DFT results

Within r2SCAN+SOC, Ag$_{2}$Pt$_{5}$Pd (Immm, orthorhombic) (+0.8% uniaxial deformation along [001]) is found to have a DOS within ~0.2 eV of E$_{F}$ of 0.855 states/eV per atom.

L12 Ir$_{3}$Ti (ε$_{biax}$ = +2% in the (001) plane, all other strains zero) was studied in r²SCAN, where its mean nearest-neighbour distance equals 2.750 Å, its shortest Ti nearest-neighbour distance equals 2.750 Å and its longest Ti bond length in the first coordination shell equals 2.777 Å.